DFT results

Task: estimate the r²SCAN+rVV10 result for the (010) surface of GeSi<sub>19</sub>C<sub>20</sub> (#6) (against: TiO2).
Answer: ionization energy (IE) calculated with a semilocal XC functional 5.87 eV and depth of the conduction band minimum below the vacuum level in semilocal DFT 3.37 eV

Q: What does r2SCAN give for Al<sub>32</sub>Co<sub>15</sub>Zr<sub>12</sub> (#166)?
A: The mass density is 5.42 g/cm3, the energy relative to competing phases is 7 meV/atom, the cohesive energy (E<sub>coh</sub>) is 4.87 eV per atom and the N(E<sub>F</sub>) is 0.44 per eV per atom.

Task: estimate the the study of doping limits (r²SCAN, against HSE06's band edges) result for monoclinic silver sulfocyanide.
Answer: n-type Fermi-level pinning position below the conduction band edge 2.25 eV

Task: estimate the r2SCAN result for C16 NiZr<sub>2</sub> (#140).
Answer: magnetization M 0.00 Bohr magnetons per atom